Computed values

Nb$_{2}$BC [Amm2, No. 38] (using the V$_{2}$BC cell parameters) was studied in MACE-MPA-0 (machine-learned potential), where its frequency of the lowest Γ-point optical mode (negative values denote imaginary frequencies) equals 278.4 cm-1.
FeIr$_{3}$ [P4/mmm, No. 123] (under biaxial strain of +1.2% in the (110) plane) was studied in r2SCAN, where its calculated energy band gap equals 0.0 eV.
Cu3SbS4 [P-43m] (+2.4% uniaxial strain along [111]) was studied in PBEsol, where its density of states within about 0.2 eV of the Fermi energy equals 0.308 states/eV per atom, its elastic strain energy equals 2.951 meV per atom and its uniaxial normal stress (compression negative) equals 2.104 GPa.
Within PBEsol, Zn2ZrO4 [Fd-3m] is found to have a conduction-band effective mass of 0.37 m_0.
Within r2SCAN, LiIBr₂ [P6₃/mmc, no. 194] (+1% [11̄00] uniaxial strain) is found to have a calculated energy band gap of 1.0 eV.
Na$_{2}$SnTeO$_{6}$ [R$\bar{3}$, No. 148] was studied in TASK, where its conduction-band effective mass equals 0.48 m_0.
AuAlS$_{2}$ [C2, No. 5] was studied in LDA, where its hole effective mass m$_{h}$* harmonically averaged over directions equals 0.392 m_0.
Within r2SCAN, Co$_{2}$Al$_{2}$Ge [P$\bar{3}$m1, No. 164] (remark: without LO-TO splitting) is found to have a highest Γ-point phonon frequency of 386 cm-1.
TaWS3Se [P3m1] was studied in rVV10, where its volume equals 20 Å³ per atom.
ordered Mg$_{0.25}$Cd$_{0.75}$Te$_{0.25}$S$_{0.5}$Se$_{0.25}$ [Pm, No. 6] was studied in PET-MAD-S 1.6 (machine-learned potential), where its transverse sound velocity v$_{t}$ of the polycrystalline aggregate equals 1.768 km s⁻¹ and its Debye temperature from elastic wave velocities equals 195.5 K.
Within PBEsol, Ta$_{2}$V$_{3}$Cu [R$\bar{3}$m, No. 166] (remark: without LO-TO splitting) is found to have a highest Γ-point phonon frequency of 357 cm-1.
Within SevenNet-l3i5 (machine-learned potential), In$_{3}$Al$_{3}$As$_{2}$Sb$_{4}$ [P3m1, No. 156] (remark: without LO-TO splitting) is found to have a highest Γ-point phonon frequency of 309 cm-1.
Ca3As2P [P-62m] (+1.5% uniaxial strain along [0001]) was studied in PBEsol, where its frequency of the lowest Γ-point optical mode (negative values denote imaginary frequencies) equals 92.78 cm-1.
MnGaGe [P4/nmm, No. 129] ([110]–[001] shear strain: +0.75%) was studied in PBEsol+DMFT, where its calculated energy band gap equals 0.0 eV.
Within PBEsol, SbAsO$_{4}$ [I4$_{1}$/a, No. 88] is found to have a hole effective mass m$_{h}$* harmonically averaged over directions of 1.013 m_0, an elastic constant C$_{11}$ of 204.4 GPa, an elastic constant C$_{12}$ of 165.4 GPa, an elastic constant C$_{13}$ of 97.49 GPa and an elastic constant C$_{33}$ of 185.2 GPa.
Within PET-OMat-S (machine-learned potential), Y2IrPdC [P4/mmm] is found to have a formation enthalpy of -0.7 eV atom⁻¹.